Simulation summary

* monoclinic C₂H₂Cl₄ in No. 14: LAK (remark: doubtful) me* 7.22 m₀
* tetragonal Ga₂NiCo in No. 123, P4/mmm configuration, 33% heteroatomic pairs: vdW-DF D(E) averaged from about 0.4 eV below to about 0.4 eV above EF 0.501 states/eV per atom
* cubic Zn₂SiSe₄ in No. 227: optPBE-vdW cell volume per atom 22.2 Å3/atom
* LaZrPd6 in P4/mmm, +0.75% uniaxial strain along [100]: r2SCAN meta-GGA calculated energy band gap 0.00 eV
* tetragonal La₃GeN₂ in No. 139: r2SCAN meta-GGA mass density 5.973 g cm⁻³, avg. NN distance rNN 2.604 Å, unit cell dimension a 4.822 Å, unit cell dimension c 12.37 Å, average of the 22 shortest interatomic distances from the Ge site 3.906 Å
* Si3As4 in P-43m: PET-OMat-S (machine-learned potential) bulk modulus B 55 GPa
* triclinic Al₄PdAg₃Mg₂ in No. 1: SCAN D(E) averaged from about 0.2 eV below to about 0.2 eV above EF 0.272 states/eV per atom
* tetragonal Ga₂Mo₃ in No. 127: r2SCAN meta-GGA reflectivity at 589 nm 46.24 %, real part of the complex refractive index at 589 nm 3.502, real part of the complex refractive index at 193 nm 1.417
* monoclinic Ca₃Sr₂BaO₆ in No. 5: GGA-PBEsol me* 0.44 m₀
* hexagonal Co₆MoTi in No. 187, -3% equibiaxial strain in (0001), other strain components zero: EAM (force field) energy difference ΔE with respect to the unstrained lattice 27.99 meV/atom, average of the two in-plane principal stresses (tension taken as positive) -13.19 GPa
* K2H2Te in C2/c: PET-OMat-S (machine-learned potential) shear modulus (VRH average) 6.76 GPa, Young's modulus E in the Hill approximation 17.23 GPa, Poisson's ratio νH in the Hill approximation 0.274, polycrystalline longitudinal sound velocity 2.977 km/s, isotropic aggregate VS 1.662 km/s, ΘD (elastic) 181.0 K
* TaCoGa2 in Cmcm: GGA-PBEsol calculated energy band gap 0.00 eV
* monoclinic ordered Mg₂SeI₁.₅Br₀.₅ in No. 8: GW (G0W0 from r²SCAN) calculated energy band gap 4.29 eV
* BaSrAgBi in F-43m: HSE06 hybrid DFT calculated energy band gap 0.25 eV
* Mn3Fe3PdNi in Cmcm: MS-PBEl total magnetic moment per atom 2.07 μB/atom
* monoclinic CuPt in No. 5: r2SCAN meta-GGA cell volume per atom 13.6 Å3/atom
* NbMoCr3C2 in Cm: r²SCAN+rVV10 (remark: doubtful: the average over energy may be far from the value at the Fermi level itself, and can even change the other way) D(E) averaged from about 0.2 eV below to about 0.2 eV above EF 0.574 states/eV per atom
* trigonal Ge₃Cl₂Br₄ in No. 164, ε_biax = +3.6% in the (0001) plane: DFT-LDA reciprocal of the direction-averaged inverse hole effective mass 1.300 m₀
* tetragonal TiZn₂O₄ in No. 95: mBJ calculated lowest direct band-gap energy E_dir 3.467 eV [measured: TiZn2O4 (cubic inverse spinel, Fd-3m): optical gap = 3.56 eV (direct Tauc plot, phase assigned within multiphase powder, diffuse reflectance Tauc plot)]
* cubic AgRh₇ in No. 225, ε_biax = +1.2% in the (001) plane: GFN1-xTB (tight binding) cell volume per atom 14.9 Å3/atom
* orthorhombic Al₂Mn₃Si in No. 65: r2SCAN meta-GGA (remark: doubtful: it relaxed to a cell whose proportions differ from the given one's by over 8%) total magnetic moment per atom 1.25 μB/atom
* hexagonal NiBaSe₃ in No. 194: GGA-PBEsol D(E) averaged from about 0.2 eV below to about 0.2 eV above EF 0.756 states/eV per atom
* HfZrSeO5 in Pm: r²SCAN50 calculated energy band gap 4.58 eV
* Ta8Hg in I4/mmm: PET-OMAD-S (machine-learned potential) shear modulus (VRH average) 43.49 GPa, Young's modulus E in the Hill approximation 120.9 GPa, elastic stiffness c11 206.9 GPa, elastic stiffness c12 177.6 GPa, elastic stiffness c13 160.6 GPa, elastic stiffness c33 234.1 GPa
* HgMg2S2Te in P3m1, -0.5% uniaxial strain along [0001]: GGA-PBEsol energy difference ΔE with respect to the unstrained lattice 0.118 meV/atom, uniaxial stress (+ tensile, − compressive) -0.275 GPa
* cubic HgAgCr₄Se₈ in No. 216, ferromagnetic alignment: DFT-LDA highest spin moment of any atom 2.807 μB
* LaAuGa in P63/mmc: GGA-PBEsol ΘD (elastic) 227.9 K
* rhombohedral PdSrBr₆ in No. 148: DFT-LDA formation energy per atom -1.22 eV per atom
* Ir5Cu2Ni in R-3m: GGA-PBEsol formation energy per atom 0.32 eV per atom
* monoclinic NiCo₂MoSi₅ in No. 8, [001] axis strained uniaxially by +0.5%: r2SCAN meta-GGA cell volume per atom 13.2 Å3/atom
* monoclinic In₂Co₂Y₃La in No. 8, ε_biax = +1% in the (001) plane: r2SCAN meta-GGA D(E) averaged from about 0.2 eV below to about 0.2 eV above EF 0.611 states/eV per atom, energy difference ΔE with respect to the unstrained lattice 1.671 meV/atom, average of the two in-plane principal stresses (tension taken as positive) 1.137 GPa
* tetragonal AgHf in No. 129, sheared by +1.5% between the [100] and [001] axes: GGA-PBEsol reflectivity at 589 nm 56.42 %, real part of the complex refractive index at 589 nm 3.823, extinction coefficient at 589 nm 3.440, real part of the complex refractive index at 193 nm 1.800, extinction coefficient at 193 nm 1.942